Formula; Symmetry; Case; Functional; Result; expt.
trigonal MnCdSn2N2P2; #156; 2/2 SL; PBEsol; "electronic density of states near the Fermi level (within about 0.4 eV) 0.503 states/eV per atom; spin polarization around the Fermi energy -14.08 %; maximum spin magnetic moment on a single atom 2.469 μB"; -
L10 NiFe; P4/mmm; -; RPBE; "electronic density of states near the Fermi level (within about 0.4 eV) 0.735 states/eV per atom; spin polarization around the Fermi energy -42.47 %; maximum spin magnetic moment on a single atom 2.658 μB"; Fe0.5Ni0.5 (alloy, Fm-3m): ordered moment = 2.54 μB (single crystal, for Fe, 300 K, disordered, neutron scattering)
orthorhombic ordered AlAs0.5P0.5; #59; 4/4 SL; PBE; electronic density of states near the Fermi level (within about 0.4 eV) 0.310 states/eV per atom; -
monoclinic AgCuNiSn; #6; 4/4 SL; PBEsol; electronic density of states near the Fermi level (within about 0.4 eV) 0.465 states/eV per atom; -
trigonal In2Al2PNSb2; #156; 2/2 SL; PBE; electronic density of states near the Fermi level (within about 0.4 eV) 0.139 states/eV per atom; -
orthorhombic ordered Ta1.5Nb1.5CN2; #25; 1/1 SL; r2SCAN; electronic density of states near the Fermi level (within about 0.4 eV) 0.375 states/eV per atom; -
rhombohedral B2NAs; #160; -; PBE; electronic density of states near the Fermi level (within about 0.4 eV) 0.049 states/eV per atom; -
tetragonal NbW2CrAs2; #99; -; rev-vdW-DF2; electronic density of states near the Fermi level (within about 0.4 eV) 0.607 states/eV per atom; -
HfZrTi2N2; P21; 2 + 2 superlattice; vdW-DF-cx; electronic density of states near the Fermi level (within about 0.4 eV) 0.519 states/eV per atom; -
In2Al2P2BiSb; Pc; 2 + 2 superlattice; r2SCAN; electronic density of states near the Fermi level (within about 0.4 eV) 0.168 states/eV per atom; -
orthorhombic NbVW2Ge4Si4; #51; 2/2 SL; PBEsol; electronic density of states near the Fermi level (within about 0.4 eV) 0.312 states/eV per atom; -
orthorhombic FeCoB2; #38; -; PBEsol; "electronic density of states near the Fermi level (within about 0.4 eV) 0.655 states/eV per atom; spin polarization around the Fermi energy -17.72 %; maximum spin magnetic moment on a single atom 0.798 μB"; -